Calculated properties

When silver incorporated on the mercury sublattice in CsCl-type LiHg (1 in 16) is calculated with SCAN (remark: doubtful: it includes the strain energy of another functional's geometry), the substitution energy is 0.47 eV.